DFT results

Within hybrid DFT (HSE06), interstitial hydrogen in amorphous InGaZnO$_4$ quenched at 270 K/ps (168-atom model no. 5) (remark: a learned potential made the glass; the activation energy is too high, to judge by measurements; the highest saddle's energy is only estimated) is found to have an activation energy for long-range migration out of the deepest trap site, charge +1 of 1.13 eV.